Crystal & Symmetry & System & Functional & Cubic anharmonic force as a percentage of the harmonic force at classical thermal displacements & 100 × τ$_{4ph}$⁻¹/τ$_{total}$⁻¹ for heat-carrying modes & 100 × κ$_{C}$/(κ$_{P}$ + κ$_{C}$) \\
\hline
MgV$_{4}$O$_{10}$ & P$\bar{1}$, No. 2 & T/K = 300 & r2SCAN+U & 14 & 5 & 5 \\